DFT results

Formula	Symmetry	Case	Theory	Remark	σ_abs at the first P K-edge XAS peak (BSE) [Mb]
rhombohedral CdGa4P4S	R3m	-	the Bethe-Salpeter equation for an X-ray absorption spectrum (on r2SCAN's bands)	at one of P's 4 sites	0.33
monoclinic Ca3Ga2P4	C2/c	element: P, site: P2	the Bethe-Salpeter equation for an X-ray absorption spectrum (on r2SCAN's bands)	at one of P's 2 sites	0.18